## (11-20) In2MgN2 surface [R-3m, rhombohedral], 6.7 Å film
SevenNet-l3i5 (machine-learned potential) results
surface energy: 0.95 J/m2

## Na2Pt4S3Se3 [Cm, monoclinic]
MACE-MPA-0 (machine-learned potential) results
energy of formation: -0.59 eV/atom

## C6Si5Sn [P31m, trigonal], neutral H at an interstitial site (H(i)), 36-atom cell, from the pure elements
DFT (PBE) results
defect formation energy: 3.18 eV

## (001) B1 zirconium(IV) carbide surface, 18.8 Å film
DFT (PBE) results
work function: 4.00 eV
experiment: ZrC (Fm-3m): work function = 3.8 eV

## AgIn [P-6m2, hexagonal]
DFT (PBE) results
energy of formation: 0.02 eV/atom

## BiSb3SeTe5 [Cm, monoclinic], neutral Sb vacancy defect (Vac(Sb)) (site 3 of 3), 30-atom cell
r²SCAN+D3(BJ) results
remark: doubtful: the moment doesn't fit the electron count, so bands are partly filled on this k-mesh
calculated widest gap near the Fermi level: 0.328 eV
calculated gap between filled and empty levels: 0.000 eV

## BaFeCoAs2 [I-4m2], (100) surface, 5.9 Å film
MACE-MPA-0 (machine-learned potential) results
surface energy: 1.00 J/m2

## (10-10) CdMn3Te4 surface [P-3m1, trigonal], 11.0 Å film
r2SCAN meta-GGA results
remark: not the ground state
density of states within about 0.2 eV of the Fermi level: 0.436 states/eV per atom
spin polarisation near the Fermi level: -10.47 %
largest spin moment on one atom: 4.405 μB